Computed values

BaPd₅ (space group P6/mmm, hexagonal)
functional: DFT-PBEsol
C33: 226.8 GPa
C44: 59.48 GPa
Poisson's ratio (Hill): 0.322
longitudinal sound velocity vl (polycrystalline): 4.357 km s⁻¹
transverse sound velocity vt of the polycrystalline aggregate: 2.231 km s⁻¹
Debye temperature from elastic wave velocities: 280.4 K

V₂SiSb₃ (space group P4̄m2, tetragonal)
functional: DFT-PBEsol
C33: 244.5 GPa
C44: 68.96 GPa
isotropically averaged Drude plasma energy: 2.256 eV
in-plane Drude plasma frequency: 2.308 eV
free-carrier plasma energy in the c direction: 2.148 eV
ρ × λ (directional average): 26.43 10⁻¹⁶ Ω m²